Calculated properties

Cu2GaBSe4 (I-4), n-type carriers
functional: HSE06 + spin-orbit coupling
Seebeck coefficient at 300 K (doping 1e+18 per cm³): -258 μV/K
Seebeck coefficient at 300 K (doping 1e+19 per cm³): -98 μV/K
Seebeck coefficient at 300 K (doping 1e+20 per cm³): -59 μV/K

BaZn3ScGaO7 (P63mc), free holes
functional: r²SCAN + spin-orbit coupling
Seebeck coefficient at 300 K (doping 1e+18 per cm³): 751 μV/K
Seebeck coefficient at 300 K (doping 1e+19 per cm³): 552 μV/K
Seebeck coefficient at 300 K (doping 1e+20 per cm³): 355 μV/K
Seebeck coefficient at 300 K (doping 1e+21 per cm³): 162 μV/K

Zn3(AsO4)2·8H2O (C2/m), n-type carriers
functional: HSE06 + spin-orbit coupling
Seebeck coefficient at 300 K (doping 1e+18 per cm³): -388 μV/K
Seebeck coefficient at 300 K (doping 1e+19 per cm³): -198 μV/K
Seebeck coefficient at 300 K (doping 1e+20 per cm³): -60 μV/K

IrAsS4 (C2/m), free holes
functional: HSE06 + spin-orbit coupling
Seebeck coefficient at 300 K (doping 1e+18 per cm³): 589 μV/K
Seebeck coefficient at 300 K (doping 1e+19 per cm³): 396 μV/K
Seebeck coefficient at 300 K (doping 1e+20 per cm³): 235 μV/K
Seebeck coefficient at 300 K (doping 1e+21 per cm³): 119 μV/K

alpha-BaZr(PO4)2 (C2/m), n-type carriers
functional: r²SCAN + spin-orbit coupling
Seebeck coefficient at 300 K (doping 1e+18 per cm³): -696 μV/K
Seebeck coefficient at 300 K (doping 1e+19 per cm³): -498 μV/K
Seebeck coefficient at 300 K (doping 1e+20 per cm³): -302 μV/K
Seebeck coefficient at 300 K (doping 1e+21 per cm³): -115 μV/K

CaBi2O4 (C2/m), n-type carriers
functional: HSE06 + spin-orbit coupling
Seebeck coefficient at 300 K (doping 1e+18 per cm³): -428 μV/K
Seebeck coefficient at 300 K (doping 1e+19 per cm³): -235 μV/K
Seebeck coefficient at 300 K (doping 1e+20 per cm³): -81 μV/K

tetragonal BiOI, free holes
functional: r²SCAN + spin-orbit coupling
Seebeck coefficient at 300 K (doping 1e+18 per cm³): 681 μV/K
Seebeck coefficient at 300 K (doping 1e+19 per cm³): 483 μV/K
Seebeck coefficient at 300 K (doping 1e+20 per cm³): 289 μV/K
Seebeck coefficient at 300 K (doping 1e+21 per cm³): 121 μV/K

AuP (Imma), n-type carriers
functional: r²SCAN + spin-orbit coupling
remark: The undoped crystal's own electrons and holes change the coefficient by 10 μV/K or more up to 10¹⁸ per cm³ at 900 K, and the second set's often at heavier doping and lower temperature too. Those values hang on the gap, and on giving electrons and holes the same relaxation time. r2SCAN usually makes a gap too narrow. HSE06 gives these bands a gap of 1.19 eV
Seebeck coefficient at 300 K (doping 1e+18 per cm³): -369 μV/K
Seebeck coefficient at 300 K (doping 1e+19 per cm³): -183 μV/K
Seebeck coefficient at 300 K (doping 1e+20 per cm³): -57 μV/K

Dy2O3 (Ia-3), holes
functional: r²SCAN + spin-orbit coupling
remark: The holes are so heavy that they may hop rather than move in bands, which the calculation assumes
Seebeck coefficient at 300 K (doping 1e+18 per cm³): 752 μV/K
Seebeck coefficient at 300 K (doping 1e+19 per cm³): 553 μV/K
Seebeck coefficient at 300 K (doping 1e+20 per cm³): 355 μV/K
Seebeck coefficient at 300 K (doping 1e+21 per cm³): 159 μV/K

Ga3AsTe2Se (Cm), free holes
functional: r²SCAN + spin-orbit coupling
remark: The undoped crystal's own electrons and holes change the coefficient by 10 μV/K or more up to 10¹⁸ per cm³ at 900 K, and the second set's often at heavier doping and lower temperature too. Those values hang on the gap, and on giving electrons and holes the same relaxation time. r2SCAN usually makes a gap too narrow. HSE06 gives these bands a gap of 1.31 eV
Seebeck coefficient at 300 K (doping 1e+18 per cm³): 436 μV/K
Seebeck coefficient at 300 K (doping 1e+19 per cm³): 248 μV/K
Seebeck coefficient at 300 K (doping 1e+20 per cm³): 105 μV/K
Seebeck coefficient at 300 K (doping 1e+21 per cm³): 36 μV/K

Bi2Ge2S5 (P-3m1), free holes
functional: HSE06 + spin-orbit coupling
Seebeck coefficient at 300 K (doping 1e+18 per cm³): 548 μV/K
Seebeck coefficient at 300 K (doping 1e+19 per cm³): 352 μV/K
Seebeck coefficient at 300 K (doping 1e+20 per cm³): 176 μV/K
Seebeck coefficient at 300 K (doping 1e+21 per cm³): 60 μV/K

DyIr3B2 (P6/mmm), n-type carriers
functional: r²SCAN + spin-orbit coupling
remark: The undoped crystal's own electrons and holes change the coefficient by 10 μV/K or more up to 10²¹ per cm³ at 300 K, up to 10²¹ at 600 K and up to 10²¹ at 900 K, and the second set's often at heavier doping and lower temperature too. Those values hang on the overlap, and on giving electrons and holes the same relaxation time. r2SCAN can close a real gap. In the DFT code and without spin-orbit coupling, HSE06 gives these bands no gap
Seebeck coefficient at 300 K (doping 1e+18 per cm³): -11 μV/K
Seebeck coefficient at 300 K (doping 1e+19 per cm³): -11 μV/K
Seebeck coefficient at 300 K (doping 1e+20 per cm³): -11 μV/K
Seebeck coefficient at 300 K (doping 1e+21 per cm³): -13 μV/K

NaCl-type TmSb, free holes
functional: r²SCAN + spin-orbit coupling
remark: The undoped crystal's own electrons and holes change the coefficient by 10 μV/K or more up to 10²¹ per cm³ at 300 K, up to 10²¹ at 600 K and up to 10²¹ at 900 K, and the second set's often at heavier doping and lower temperature too. Those values, of which some even have their sign reversed, hang on the overlap, and on giving electrons and holes the same relaxation time. r2SCAN can close a real gap. In the DFT code and without spin-orbit coupling, HSE06 gives these bands no gap
Seebeck coefficient at 300 K (doping 1e+18 per cm³): -7 μV/K
Seebeck coefficient at 300 K (doping 1e+19 per cm³): -7 μV/K
Seebeck coefficient at 300 K (doping 1e+20 per cm³): -6 μV/K
Seebeck coefficient at 300 K (doping 1e+21 per cm³): 2 μV/K

SrMgP2O7 (P21/c), free holes
functional: r²SCAN + spin-orbit coupling
remark: The holes are so heavy that they may hop rather than move in bands, which the calculation assumes
Seebeck coefficient at 300 K (doping 1e+18 per cm³): 770 μV/K
Seebeck coefficient at 300 K (doping 1e+19 per cm³): 571 μV/K
Seebeck coefficient at 300 K (doping 1e+20 per cm³): 373 μV/K
Seebeck coefficient at 300 K (doping 1e+21 per cm³): 175 μV/K

WO2F2 (Pmc21), holes
functional: HSE06 + spin-orbit coupling
Seebeck coefficient at 300 K (doping 1e+18 per cm³): 623 μV/K
Seebeck coefficient at 300 K (doping 1e+19 per cm³): 424 μV/K
Seebeck coefficient at 300 K (doping 1e+20 per cm³): 227 μV/K
Seebeck coefficient at 300 K (doping 1e+21 per cm³): 50 μV/K

As2S3 (C2/m), holes
functional: r²SCAN + spin-orbit coupling
remark: The undoped crystal's own electrons and holes change the coefficient by 10 μV/K or more up to 10¹⁹ per cm³ at 900 K, and the second set's often at heavier doping and lower temperature too. Those values hang on the gap, and on giving electrons and holes the same relaxation time. r2SCAN usually makes a gap too narrow. HSE06 gives these bands a gap of 1.42 eV
Seebeck coefficient at 300 K (doping 1e+18 per cm³): 596 μV/K
Seebeck coefficient at 300 K (doping 1e+19 per cm³): 399 μV/K
Seebeck coefficient at 300 K (doping 1e+20 per cm³): 215 μV/K
Seebeck coefficient at 300 K (doping 1e+21 per cm³): 72 μV/K

HfTi2Ni2Pd2As4 (Pm), n-type carriers
functional: r²SCAN + spin-orbit coupling
remark: The undoped crystal's own electrons and holes change the coefficient by 10 μV/K or more up to 10²¹ per cm³ at 300 K, up to 10²¹ at 600 K and up to 10²¹ at 900 K, and the second set's often at heavier doping and lower temperature too. Those values, of which some even have their sign reversed, hang on the overlap, and on giving electrons and holes the same relaxation time. r2SCAN can close a real gap. HSE06 gives these bands no gap
Seebeck coefficient at 300 K (doping 1e+18 per cm³): -6 μV/K
Seebeck coefficient at 300 K (doping 1e+19 per cm³): -8 μV/K
Seebeck coefficient at 300 K (doping 1e+20 per cm³): -24 μV/K
Seebeck coefficient at 300 K (doping 1e+21 per cm³): -68 μV/K

paraelectric Sn2P2S6, n-type carriers
functional: HSE06 + spin-orbit coupling
Seebeck coefficient at 300 K (doping 1e+18 per cm³): -508 μV/K
Seebeck coefficient at 300 K (doping 1e+19 per cm³): -311 μV/K
Seebeck coefficient at 300 K (doping 1e+20 per cm³): -124 μV/K
Seebeck coefficient at 300 K (doping 1e+21 per cm³): -30 μV/K

Ba3LaIrO6 (R-3c), n-type carriers
functional: r²SCAN + spin-orbit coupling
Seebeck coefficient at 300 K (doping 1e+18 per cm³): -560 μV/K
Seebeck coefficient at 300 K (doping 1e+19 per cm³): -363 μV/K
Seebeck coefficient at 300 K (doping 1e+20 per cm³): -173 μV/K
Seebeck coefficient at 300 K (doping 1e+21 per cm³): -44 μV/K

1T-TiSe2, free holes
functional: r²SCAN + spin-orbit coupling
remark: The undoped crystal's own electrons and holes change the coefficient by 10 μV/K or more up to 10²⁰ per cm³ at 300 K, up to 10²¹ at 600 K and up to 10²¹ at 900 K, and the second set's often at heavier doping and lower temperature too. Those values, of which some even have their sign reversed, hang on the overlap, and on giving electrons and holes the same relaxation time. r2SCAN can close a real gap. HSE06 gives these bands no gap
Seebeck coefficient at 300 K (doping 1e+18 per cm³): -15 μV/K
Seebeck coefficient at 300 K (doping 1e+19 per cm³): -15 μV/K
Seebeck coefficient at 300 K (doping 1e+20 per cm³): -11 μV/K
Seebeck coefficient at 300 K (doping 1e+21 per cm³): 22 μV/K

La2Hf2O7 (Cmc21), n-type carriers
functional: HSE06 + spin-orbit coupling
Seebeck coefficient at 300 K (doping 1e+18 per cm³): -554 μV/K
Seebeck coefficient at 300 K (doping 1e+19 per cm³): -356 μV/K
Seebeck coefficient at 300 K (doping 1e+20 per cm³): -167 μV/K
Seebeck coefficient at 300 K (doping 1e+21 per cm³): -26 μV/K

SrYAgS3 (C2/m), n-type carriers
functional: r²SCAN + spin-orbit coupling
Seebeck coefficient at 300 K (doping 1e+18 per cm³): -406 μV/K
Seebeck coefficient at 300 K (doping 1e+19 per cm³): -216 μV/K
Seebeck coefficient at 300 K (doping 1e+20 per cm³): -71 μV/K

ordered BaSe1.5S0.5 (P1), n-type carriers
functional: r²SCAN + spin-orbit coupling
remark: The undoped crystal's own electrons and holes change the coefficient by 10 μV/K or more up to 10¹⁸ per cm³ at 900 K, and the second set's often at heavier doping and lower temperature too. Those values hang on the gap, and on giving electrons and holes the same relaxation time. r2SCAN usually makes a gap too narrow. HSE06 gives these bands a gap of 1.67 eV
Seebeck coefficient at 300 K (doping 1e+18 per cm³): -606 μV/K
Seebeck coefficient at 300 K (doping 1e+19 per cm³): -408 μV/K
Seebeck coefficient at 300 K (doping 1e+20 per cm³): -213 μV/K
Seebeck coefficient at 300 K (doping 1e+21 per cm³): -33 μV/K

SnSO4 (Pnma), n-type carriers
functional: r²SCAN + spin-orbit coupling
Seebeck coefficient at 300 K (doping 1e+18 per cm³): -554 μV/K
Seebeck coefficient at 300 K (doping 1e+19 per cm³): -357 μV/K
Seebeck coefficient at 300 K (doping 1e+20 per cm³): -172 μV/K
Seebeck coefficient at 300 K (doping 1e+21 per cm³): -62 μV/K

BeCdSi2P4 (I-4), free holes
functional: HSE06 + spin-orbit coupling
Seebeck coefficient at 300 K (doping 1e+18 per cm³): 502 μV/K
Seebeck coefficient at 300 K (doping 1e+19 per cm³): 311 μV/K
Seebeck coefficient at 300 K (doping 1e+20 per cm³): 149 μV/K
Seebeck coefficient at 300 K (doping 1e+21 per cm³): 70 μV/K

Ba2ZnO3 (C2/c), n-type carriers
functional: HSE06 + spin-orbit coupling
Seebeck coefficient at 300 K (doping 1e+18 per cm³): -375 μV/K
Seebeck coefficient at 300 K (doping 1e+19 per cm³): -187 μV/K
Seebeck coefficient at 300 K (doping 1e+20 per cm³): -56 μV/K

SeS (C2), n-type carriers
functional: HSE06 + spin-orbit coupling
Seebeck coefficient at 300 K (doping 1e+18 per cm³): -534 μV/K
Seebeck coefficient at 300 K (doping 1e+19 per cm³): -338 μV/K
Seebeck coefficient at 300 K (doping 1e+20 per cm³): -162 μV/K
Seebeck coefficient at 300 K (doping 1e+21 per cm³): -65 μV/K

BaGa2Sb2O7 (R32), free holes
functional: HSE06 + spin-orbit coupling
Seebeck coefficient at 300 K (doping 1e+18 per cm³): 556 μV/K
Seebeck coefficient at 300 K (doping 1e+19 per cm³): 359 μV/K
Seebeck coefficient at 300 K (doping 1e+20 per cm³): 176 μV/K
Seebeck coefficient at 300 K (doping 1e+21 per cm³): 69 μV/K

BaAu2GeSe2S2 (C2), free holes
functional: HSE06 + spin-orbit coupling
Seebeck coefficient at 300 K (doping 1e+18 per cm³): 417 μV/K
Seebeck coefficient at 300 K (doping 1e+19 per cm³): 223 μV/K
Seebeck coefficient at 300 K (doping 1e+20 per cm³): 71 μV/K

PbZrO3 (Pnma), n-type carriers
functional: r²SCAN + spin-orbit coupling
Seebeck coefficient at 300 K (doping 1e+18 per cm³): -395 μV/K
Seebeck coefficient at 300 K (doping 1e+19 per cm³): -206 μV/K
Seebeck coefficient at 300 K (doping 1e+20 per cm³): -74 μV/K
Seebeck coefficient at 300 K (doping 1e+21 per cm³): -38 μV/K

ordered Hf0.5Ti0.5O2 (I-4m2), n-type carriers
functional: r²SCAN + spin-orbit coupling
Seebeck coefficient at 300 K (doping 1e+18 per cm³): -567 μV/K
Seebeck coefficient at 300 K (doping 1e+19 per cm³): -370 μV/K
Seebeck coefficient at 300 K (doping 1e+20 per cm³): -183 μV/K
Seebeck coefficient at 300 K (doping 1e+21 per cm³): -38 μV/K

orthorhombic antiperovskite Sr3SiO, free holes
functional: HSE06 + spin-orbit coupling
Seebeck coefficient at 300 K (doping 1e+18 per cm³): 438 μV/K
Seebeck coefficient at 300 K (doping 1e+19 per cm³): 252 μV/K
Seebeck coefficient at 300 K (doping 1e+20 per cm³): 102 μV/K
Seebeck coefficient at 300 K (doping 1e+21 per cm³): 20 μV/K